{"formula": "In₅Se₈", "sg": "#216", "xc": "HSE06 hybrid DFT", "highest Se on-site moment magnitude within atom-centered spheres [μ_B]": 0.15}
{"formula": "CuC₁₂N₄H₈Br₂", "sg": "#2", "xc": "HSE06 hybrid DFT", "highest Cu on-site moment magnitude within atom-centered spheres [μ_B]": 0.65}
{"formula": "double perovskite Dy₂NiMnO₆", "xc": "HSE06 hybrid DFT", "remark": "4f moments left out", "highest Mn on-site moment magnitude within atom-centered spheres [μ_B]": 2.70, "highest Ni on-site moment magnitude within atom-centered spheres [μ_B]": 1.67}
{"formula": "Cs2CdU3O12", "sg": "R-3m", "xc": "HSE06 hybrid DFT", "highest O on-site moment magnitude within atom-centered spheres [μ_B]": 0.17}
{"formula": "lithium copper pyrophosphate (Li₂CuP₂O₇)", "sg": "#15", "xc": "HSE06 hybrid DFT", "highest Cu on-site moment magnitude within atom-centered spheres [μ_B]": 0.77}
{"formula": "Sr₂MnZrO₆", "sg": "#225", "xc": "HSE06 hybrid DFT", "highest Mn on-site moment magnitude within atom-centered spheres [μ_B]": 2.59}
{"formula": "CsSrFeF₆", "sg": "#74", "xc": "HSE06 hybrid DFT", "highest Fe on-site moment magnitude within atom-centered spheres [μ_B]": 4.10, "highest F on-site moment magnitude within atom-centered spheres [μ_B]": 0.10}
{"formula": "CaAg(SeO₄)₂", "sg": "#12", "xc": "HSE06 hybrid DFT", "highest Ag on-site moment magnitude within atom-centered spheres [μ_B]": 0.55, "highest O on-site moment magnitude within atom-centered spheres [μ_B]": 0.10}